Te7O12F4 (C2) was studied in HSE06, where its calculated direct gap Eg^dir equals 4.43 eV and its bandgap calculated with spin–orbit coupling (SOC) equals 4.25 eV.

Ti2Ir2ZnSn2 (R3m) was studied in r²SCAN, where its magnetization M equals 0.0 μB per atom.

WOBr3 (P21/c) was studied in r²SCAN (remark: without LO-TO splitting), where its highest-frequency Γ mode without LO–TO splitting equals 542 cm-1.

Within r2SCAN+rVV10, rock-salt lanthanum monoxide is found to have a heat of formation of -3.1 eV/atom.

AuGaTe2 (I-42d) was studied in r2SCAN+rVV10, where its calculated VBM–CBM gap equals 0.0 eV.

Within r2SCAN+rVV10, TiTa6W (R-3m) is found to have a ρ of 15.74 g/cm³, an energy above the convex hull of competing phases of 53 meV atom⁻¹, a crystal binding energy relative to isolated atoms of 7.90 eV/atom and an electronic DOS g(EF) of 1.23 per eV per atom.

Within anisotropic Eliashberg theory in PBEsol, Th3PbSb2 (P-3m1) is found to have an anisotropic Eliashberg Tc of 0.0 K.

Within strained cells' stresses (r2SCAN), Be2PdS3 (P-4m2) is found to have a P-wave modulus M as provided to AMSET of 157 GPa.

Within r²SCAN, Hf2CuSb3 (P-4m2) is found to have an electrical resistivity of a square nanowire 8 nm wide at 300 K (r2SCAN) of 52.1 μΩ·cm.

Within HSE06, CsRb(BH4)2 (R-3m) is found to have a calculated direct gap Eg^dir of 7.01 eV.

Ti2SiP (P6_3/mmc) was studied in r²SCAN, where its ρ equals 4.02 g/cm³, its energy above the convex hull of competing phases equals 158 meV atom⁻¹, its crystal binding energy relative to isolated atoms equals 5.25 eV/atom and its electronic DOS g(EF) equals 0.77 per eV per atom.

ThC4 (C2/m) (compare: mixture) was studied in RPBE, where its DFT-RPBE band gap energy Eg equals 0.00 eV.